DFT results

crystal & system & method & remark & result \\
\hline
interstitial H near the GeO2/Ge(110) interface & interface 1, 7.7 Å deep in Ge, 2 bonded Ge neighbours when charged +1, 1 when charged -1 & DFT-r2SCAN & one site in one model; one charge is only metastable; the same calculation in HSE06 missed its lab check & thermodynamic charge-state transition energy (+1/0) from the top of the germanium valence band 0.44 eV \\
O-vacancy–2H complex near the interface of an Al2O3 overlayer on Ge(001) & in amorphous Al2O3, 0.4 Å from interface 1, where the upper (001) face of Ge meets Al2O3 & HISS & one site in one model; one charge is only metastable; the same calculation in HSE06 missed its lab check & thermodynamic charge-state transition energy (-1/-2) from the top of the germanium valence band 1.13 eV \\